Calculated properties

Crystal; Symmetry; System; Method; Result
In2GaAl2P5 (indium gallium aluminum phosphide); #119; +1.5% shear strain between [110] and [001]; MACE-MPA-0 (machine-learned potential); "strain energy 0.811 meV atom⁻¹; shear stress τ 0.753 GPa"
BeZnSTe; R3m; +1.6% uniaxial strain along [0001]; PET-OMAD-S (machine-learned potential); "strain energy 1.916 meV atom⁻¹; uniaxial stress (+ tensile, − compressive) 1.828 GPa"
BeMgZn2S4; P-42m; -1% biaxial strain in the (100) plane; PET-OMat-S (machine-learned potential); "strain energy 1.141 meV atom⁻¹; average in-plane stress (σ_xx + σ_yy)/2 (tensile > 0) -0.961 GPa"
Cd2SnSiAs4; I-42m; +3.6% uniaxial strain along [100]; HSE12s; "strain energy 5.609 meV atom⁻¹; uniaxial stress (+ tensile, − compressive) 1.995 GPa"
wurtzite CdO; #186; +2% uniaxial strain along [1-100], other dimensions held; MACE-MPA-0 (machine-learned potential); "strain energy 2.682 meV atom⁻¹; uniaxial stress (+ tensile, − compressive) 2.505 GPa"
fluorite-type SrCl2; -; -1.2% biaxial strain in the (111) plane; PBEsol; "strain energy 1.249 meV atom⁻¹; average in-plane stress (σ_xx + σ_yy)/2 (tensile > 0) -0.545 GPa"
SnBi2Se2Te2; #160; +0.8% biaxial strain in the (0001) plane; r2SCAN+rVV10; "strain energy 0.877 meV atom⁻¹; average in-plane stress (σ_xx + σ_yy)/2 (tensile > 0) 0.562 GPa"
PbSiO3; #221; -4.5% biaxial strain in the (001) plane; r²SCAN; "strain energy 41.61 meV atom⁻¹; average in-plane stress (σ_xx + σ_yy)/2 (tensile > 0) -15.73 GPa"
ZrS2 (zirconium sulfide); #186; +3.6% uniaxial strain along [0001]; r2SCAN+D3(BJ); "strain energy 2.441 meV atom⁻¹; uniaxial stress (+ tensile, − compressive) 0.945 GPa"
intermetallic La2Pt4ZnAg3; #21; -2% biaxial strain in the (100) plane; SevenNet-l3i5 (machine-learned potential); "strain energy 8.175 meV atom⁻¹; average in-plane stress (σ_xx + σ_yy)/2 (tensile > 0) -3.183 GPa"
3R-GaSe; -; +3% shear strain between [11-20] and [1-100]; SCAN+rVV10; "strain energy 2.812 meV atom⁻¹; shear stress τ 1.188 GPa"
1T-SnS2; -; -3% uniaxial strain along [1-100]; optPBE-vdW; "strain energy 7.470 meV atom⁻¹; uniaxial stress (+ tensile, − compressive) -3.259 GPa"
SnSi5 (tin silicide); #156; +3% biaxial strain in the (0001) plane; PBEsol; "strain energy 20.86 meV atom⁻¹; average in-plane stress (σ_xx + σ_yy)/2 (tensile > 0) 4.869 GPa"
Pb4Cd2Se5Te; #164; +1.5% biaxial strain in the (0001) plane, other dimensions held; PBEsol; "strain energy 4.646 meV atom⁻¹; average in-plane stress (σ_xx + σ_yy)/2 (tensile > 0) 1.775 GPa"
ScInN2; R-3m; +2.4% biaxial strain in the (0001) plane, other dimensions held; r²SCAN; "strain energy 20.11 meV atom⁻¹; average in-plane stress (σ_xx + σ_yy)/2 (tensile > 0) 10.94 GPa"
CaLa2Zn; P4/mmm; -0.8% biaxial strain in the (100) plane; PET-OMat-S (machine-learned potential); "strain energy 0.559 meV atom⁻¹; average in-plane stress (σ_xx + σ_yy)/2 (tensile > 0) -0.336 GPa"